First-principles data

At the DFT (r2SCAN) level, Y<sub>2</sub>ReB<sub>6</sub> (space group Pbam, #55) shows a density of states at the Fermi energy including spin-orbit interaction of 0.18 per eV per atom. At the DFT (r2SCAN) level, Ca<sub>3</sub>Pd<sub>4</sub>Sn<sub>2</sub> (space group C2/m, #12) shows a density of states at the Fermi energy including spin-orbit interaction of 0.39 per eV per atom. At the r2SCAN+rVV10 level, BiNpTe (space group P4/nmm) shows a density of states at the Fermi energy including spin-orbit interaction of 0.019 per eV per atom. At the DFT (r2SCAN) level, Sr<sub>2</sub>Pt<sub>4</sub>SnSb<sub>3</sub> (space group P-4m2, #115) shows a density of states at the Fermi energy including spin-orbit interaction of 0.45 per eV per atom. At the DFT (r2SCAN) level, La<sub>4</sub>Ce<sub>3</sub>AcN<sub>8</sub> (space group R-3m, #166) shows a density of states at the Fermi energy including spin-orbit interaction of 0.59 per eV per atom. At the DFT (r2SCAN) level, NiTeSe3 (space group C2/m) shows a density of states at the Fermi energy including spin-orbit interaction of 0.44 per eV per atom. At the DFT (r2SCAN) level, CaRu4Sb12 (space group Im-3) shows a density of states at the Fermi energy including spin-orbit interaction of 0.45 per eV per atom. At the DFT (r2SCAN) level, Sr<sub>2</sub>Pd<sub>3</sub>ZnSn<sub>4</sub> (space group P-4m2, #115) shows a density of states at the Fermi energy including spin-orbit interaction of 0.41 per eV per atom. At the DFT (r2SCAN) level, La2ThPaN4 (space group P2/m) shows a density of states at the Fermi energy including spin-orbit interaction of 0.40 per eV per atom. At the DFT (r2SCAN) level, LiHfPd6 (space group P4/mmm) shows a density of states at the Fermi energy including spin-orbit interaction of 0.81 per eV per atom. According to DFT (r2SCAN), AcPtH<sub>2</sub> (space group R-3m, #166) has a density of states at the Fermi energy including spin-orbit interaction of 0.33 per eV per atom. At the r2SCAN+rVV10 level, AuSn<sub>2</sub>Sb (space group R3m, #160) shows a density of states at the Fermi energy including spin-orbit interaction of 0.50 per eV per atom. At the DFT (r2SCAN) level, Mg<sub>16</sub>PtAl<sub>12</sub> (space group Cm, #8) shows a density of states at the Fermi energy including spin-orbit interaction of 0.34 per eV per atom and a cohesive energy E<sub>c</sub> including the spin-orbit interaction of 2.70 eV/atom. At the DFT (r2SCAN) level, MgAg<sub>2</sub>Sb (space group I4/mmm, #139) shows a density of states at the Fermi energy including spin-orbit interaction of 0.27 per eV per atom. According to DFT (r2SCAN), MgPdSn<sub>4</sub> (space group I4/mcm, #140) has a density of states at the Fermi energy including spin-orbit interaction of 0.39 per eV per atom. According to DFT (r2SCAN), Ca<sub>2</sub>Au<sub>3</sub>Bi (space group Pmm2, #25) has a density of states at the Fermi energy including spin-orbit interaction of 0.33 per eV per atom. At the DFT (r2SCAN) level, Hf3Zr4Co2 (space group C2/m) shows a density of states at the Fermi energy including spin-orbit interaction of 0.95 per eV per atom and a cohesive energy E<sub>c</sub> including the spin-orbit interaction of 5.58 eV/atom. According to DFT (r2SCAN), NbPd<sub>4</sub>Au<sub>2</sub> (space group P1, #1) has a density of states at the Fermi energy including spin-orbit interaction of 0.53 per eV per atom. According to DFT (r2SCAN), TaMn<sub>2</sub>Co<sub>3</sub> (space group Cmmm, #65) has a density of states at the Fermi energy including spin-orbit interaction of 0.32 per eV per atom and a cohesive energy E<sub>c</sub> including the spin-orbit interaction of 4.89 eV/atom. At the DFT (r2SCAN) level, LaPt<sub>2</sub>In<sub>5</sub> (space group Immm, #71) shows a density of states at the Fermi energy including spin-orbit interaction of 0.33 per eV per atom. According to DFT (r2SCAN), HfAgAu (space group P4/mmm, #123) has a density of states at the Fermi energy including spin-orbit interaction of 0.36 per eV per atom. According to DFT (r2SCAN), hR24-WB<sub>3</sub> (space group R-3m, #166) has a density of states at the Fermi energy including spin-orbit interaction of 0.08 per eV per atom and a cohesive energy E<sub>c</sub> including the spin-orbit interaction of 6.84 eV/atom. According to DFT (r2SCAN), YbAlB<sub>4</sub> (space group Pbam, #55) has a density of states at the Fermi energy including spin-orbit interaction of 0.46 per eV per atom. At the r2SCAN+rVV10 level, CrTi<sub>4</sub>Te<sub>8</sub> (space group C2/m, #12) shows a density of states at the Fermi energy including spin-orbit interaction of 0.47 per eV per atom. According to r2SCAN+rVV10, Y<sub>6</sub>SnTe<sub>5</sub> (space group C2/m, #12) has a density of states at the Fermi energy including spin-orbit interaction of 0.47 per eV per atom. According to DFT (r2SCAN), TaCoRuPt (space group Pmmm) has a density of states at the Fermi energy including spin-orbit interaction of 0.46 per eV per atom and a cohesive energy E<sub>c</sub> including the spin-orbit interaction of 6.29 eV/atom. At the DFT (r2SCAN) level, La<sub>2</sub>PdPt<sub>4</sub>Si<sub>3</sub> (space group P-4m2, #115) shows a density of states at the Fermi energy including spin-orbit interaction of 0.59 per eV per atom. According to r2SCAN+rVV10, K<sub>2</sub>Cu<sub>2</sub>PuTe<sub>4</sub> (space group C2/m, #12) has a density of states at the Fermi energy including spin-orbit interaction of 0.54 per eV per atom. At the DFT (r2SCAN) level, Ca4RhAu (space group C2/c) shows a density of states at the Fermi energy including spin-orbit interaction of 0.51 per eV per atom. According to DFT (r2SCAN), Ta<sub>2</sub>ReBe<sub>2</sub> (space group P4/mbm, #127) has a density of states at the Fermi energy including spin-orbit interaction of 0.29 per eV per atom. At the r2SCAN+rVV10 level, Ta<sub>4</sub>MoS<sub>8</sub> (space group P-3m1, #164) shows a density of states at the Fermi energy including spin-orbit interaction of 0.44 per eV per atom. According to DFT (r2SCAN), YAu2Sn (space group P63/mmc) has a density of states at the Fermi energy including spin-orbit interaction of 0.41 per eV per atom.